First-principles data

NbAl2C3 [P21/c] by r2SCAN+rVV10 => density 4.34 g/cm³, energy above competing phases 292 meV/atom, cohesive energy 6.29 eV/atom, states at Fermi level 0.20 per eV per atom
As1 Ba1 Bi1 Mn2 [I4mm] by DFT-r2SCAN => density 6.66 g/cm³, energy above competing phases 20 meV/atom, cohesive energy 3.48 eV/atom